Computed values

With DFT (r2SCAN), we obtain for Ca2Mg3Ir2 (C2/m) a compression modulus of 63 GPa.

With DFT (r2SCAN), we obtain for Cr4MgS8 (R3m) a compression modulus of 61 GPa.

Calculations on Fe2AsS3 (Pm) with DFT (r2SCAN) yield a compression modulus of 140 GPa.

Calculations on CoFeCaC2 (I-4m2) with DFT (r2SCAN) yield a compression modulus of 144 GPa.

Calculations on Zn2Zr3La2 (R3m) with DFT (r2SCAN) yield a compression modulus of 63 GPa.

With DFT (r2SCAN), we obtain for huntite-type YGa3(BO3)4 (R32) a compression modulus of 196 GPa.

Calculations on Ruddlesden-Popper Cu2K3F7 with DFT (r2SCAN) yield a compression modulus of 59 GPa.

Calculations on ZnAgCa2N (P21/m) with DFT (r2SCAN) yield a compression modulus of 52 GPa.

Calculations on Au4Pd2Ti (C2/m) with DFT (r2SCAN) yield a compression modulus of 169 GPa.

Calculations on PrTl (Pm-3m) with DFT (r2SCAN) yield a compression modulus of 56 GPa.

Calculations on CoNbB2 (Pnma) with DFT (r2SCAN) yield a compression modulus of 277 GPa.

Calculations on Ba3MnTi2O9 (P-3m1) with r2SCAN+U yield a compression modulus of 177 GPa.